Simulation summary

Ge3Sn3N8 (space group R3) by PET-OMat-S (machine-learned potential) -> incompressibility 123 GPa
MoVSn2S8 (molybdenum vanadium tin sulfide) (space group C2/m) by MACE-MPA-0 (machine-learned potential) -> incompressibility 37 GPa